[r²SCAN+rVV10] LiHgO (lithium mercury oxide) [C2/m]: mean Li Bader volume = 3.2 Å³, mean Hg Bader volume = 24.4 Å³, mean O Bader volume = 14.9 Å³